First-principles data

Ca₄MgGa₃ [P4/mmm] by r2SCAN meta-GGA => interband imaginary permittivity ε″ at 3 eV 7.0, interband imaginary permittivity ε″ at 5 eV 3.9
V6WAl [Pm-3] by r2SCAN meta-GGA => interband imaginary permittivity ε″ at 3 eV 19, interband imaginary permittivity ε″ at 5 eV 12